Computed values

With DFT-r2SCAN, we obtain for an O atom (neighbours Zn at 1.91 Å (which has 4 O), Zn at 1.91 Å (4 O), In at 2.06 Å (4 O); H at 2.27 Å; 2.27 Å from the defect) at interstitial H (charge 0; as H on metal; nearest metals Zn at 1.7 Å, In at 2.4 Å, Zn at 2.7 Å, Zn at 3.0 Å and Zn at 3.8 Å) in InGaZnO4 in a low-density amorphous state at 5.53 g/cm³ (remark: a learned potential made the glass; the structure isn't a minimum in HSE06; this form is never the stable one in HSE06) a Fermi contact coupling A_iso of ¹⁷O of -46.3 MHz, a smallest-magnitude principal component of the oxygen-17 hyperfine interaction of -27.0 MHz, an intermediate-magnitude principal value of the ¹⁷O hyperfine tensor of -28.1 MHz and a ¹⁷O hyperfine coupling Azz (largest-magnitude principal value) of -84.0 MHz.